Computed values

optB88-vdW//rev-vdW-DF2 predicts that the reaction N2H4* → 2 NH2* on Rh(111) precovered with 1.3 (Cp) per nm² (1.57 nm² cell) (remark: not checked against measurements) has a ΔE_rxn (species adsorbed separately) of -1.43 eV. RPBE//rev-vdW-DF2 predicts that the reaction Al(EtCp)Cl* → Al(EtCp)* + Cl* on Al-terminated NiAl(100) (remark: this method puts whole depositions too far uphill; an adsorbate's ring lies on the surface, and has nearly left its metal) has a ΔE_rxn (species adsorbed separately) of -0.16 eV. RPBE//rev-vdW-DF2 predicts that the reaction CH3OH* → CH3O* + H* on Ir(111) precovered with 2.5 Me-amd per nm² (1.61 nm² cell, Me-amd: N,N'-dimethylacetamidinate) (remark: not checked against measurements) has a ΔE_rxn (species adsorbed separately) of 0.70 eV. RPBE//rev-vdW-DF2 gives the elementary step SiICH3* → CH3* + SiI* over Mo/Si-terminated MoSi2(110) (tetragonal phase) (remark: not checked against measurements) a ΔE_rxn (species adsorbed separately) of 0.49 eV.